1. single Al atom on freestanding 1T-HfSe$_2$ monolayer with two Se vacancies at nearest sites on opposite faces, at the transition state for passing through: r²SCAN+rVV10 (remark: the spin state depends on the k-mesh) Hirshfeld moment of Al 0.16 μB, net spin moment 3 μB
2. single Al atom on free-standing monolayer 1H-WS$_2$ with a single W vacancy, where it lands: r²SCAN+rVV10 (remark: the spin state depends on the k-mesh) Hirshfeld moment of Al 0.09 μB, net spin moment 3 μB
3. isolated Al atom on suspended defect-free single-layer 2H-WSe$_2$, strained 2% biaxially in tension, where it lands: r²SCAN+rVV10 (remark: the spin state depends on the k-mesh) Hirshfeld moment of Al 0.01 μB, net spin moment 1 μB